{"formula": "MoW4O12", "sg": "I4/mmm", "xc": "DFT-r2SCAN", "lattice constant a [Å]": 7.572, "lattice constant c [Å]": 7.250}
{"formula": "CuNiMg2", "sg": "Fm-3m", "case": "Ir substituting for Cu (Ir_Cu), substitution level 1/8", "xc": "SCAN+rVV10", "remark": "doubtful: it includes the strain energy of another functional's geometry", "substitution energy [eV]": -0.69}
{"formula": "InAlAsSb", "sg": "Pmn21", "case": "(110) surface, 3.7 Å film", "xc": "optB86b-vdW", "remark": "doubtful: it includes the strain energy of another functional's geometry", "surface energy [J/m²]": 0.53}
{"formula": "In2Ba3Ge4(001) slab", "sg": "C2/m", "case": "slab thickness = 17.4 Å", "xc": "r²SCAN+SOC", "surface energy [J/m²]": 0.52}
{"formula": "Sn7ZnO8", "sg": "Amm2", "xc": "r²SCAN+D3(BJ)", "lattice constant a [Å]": 3.797, "lattice constant b [Å]": 7.572, "lattice constant c [Å]": 19.10}
{"formula": "Cu2SiSe3(100) slab", "sg": "Cmc21", "case": "slab thickness = 11.5 Å", "xc": "DFT-r2SCAN", "ionization potential [eV]": 4.94}
{"formula": "InTe (indium(II) telluride)", "sg": "I4/mcm", "xc": "TM", "calculated gap between filled and empty levels [eV]": 0.000}
{"formula": "SnInCu2(100) slab", "sg": "Pmmn", "case": "slab thickness = 8.2 Å", "xc": "DFT-HSE06", "work function [eV]": 4.42}
{"formula": "Al5Zn2Sr(010) slab", "sg": "Immm", "case": "slab thickness = 14.6 Å", "xc": "DFT-PBEsol", "work function [eV]": 4.01}
{"formula": "V2NAs", "sg": "P63/mmc", "xc": "PET-OMat-S (machine-learned potential)", "elastic constant C44 [GPa]": 124.7, "Poisson's ratio (Hill average)": 0.331, "longitudinal speed of sound in a polycrystal [km/s]": 6.774, "transverse speed of sound in a polycrystal [km/s]": 3.406, "elastic Debye temperature [K]": 498.9}
{"formula": "Rh2CeB2C(100) slab", "sg": "I4/mmm", "case": "slab thickness = 3.8 Å", "xc": "DFT-r2SCAN", "work function [eV]": 4.03}
{"formula": "Au2Ni4Si7", "case": "(001) slab, thickness t ≈ 8 Å", "xc": "DFT-PBEsol", "work function [eV]": 5.05}
{"formula": "VTi2HfO8(010) slab", "sg": "Immm", "case": "slab thickness = 9.8 Å", "xc": "DFT-HSE06", "remark": "doubtful: it includes the strain energy of another functional's geometry", "surface energy [J/m²]": 0.65}
{"formula": "CoTaGe", "sg": "F-43m", "case": "Ni substituting for Co (Ni_Co), substitution level 1/8", "xc": "DFT-r2SCAN", "lattice constant a [Å]": 5.668, "mean distance from the doped site to its 8 nearest neighbours [Å]": 2.472, "change in volume per atom [%]": 0.264}
{"formula": "Ni3PdPtFe5", "sg": "Amm2", "xc": "SOGGA", "remark": "doubtful: it includes the strain energy of another functional's geometry", "formation energy [eV per atom]": -0.07}
{"formula": "La2SiO5", "sg": "P21/c", "case": "Fe substituting for Si, 1 in 4", "xc": "DFT-HSE06", "remark": "doubtful: two programs disagree under PBEsol", "calculated widest gap near the Fermi level [eV]": 2.679, "expt.": "La2SiO5 (P21/c): optical gap = 4.94 eV (undoped, indirect-allowed Tauc plot, diffuse reflectance)"}